Computed values

Formula, System, Method, Force on P at 7.69 fs (positive back toward the surface) [eV/Å], Force on P at 16.18 fs (positive back toward the surface) [eV/Å], Force on P at 24.52 fs (positive back toward the surface) [eV/Å], Force on P at 36.72 fs (positive back toward the surface) [eV/Å], Force on P at 51.26 fs (positive back toward the surface) [eV/Å], Force on P at 70.74 fs (positive back toward the surface) [eV/Å]
clean GaP(110) surface, "recoil ejection of P from the surface, T = 0 K, cell area A = 1.25 nm², E_recoil = 8.15 eV, outward and ⊥ surface, P bound to 3 substrate Ga atoms, height −0.01 Å relative to the topmost atom, single trajectory", r²SCAN molecular dynamics, 2.92, 4.02, 3.38, 1.85, 1.24, 0.55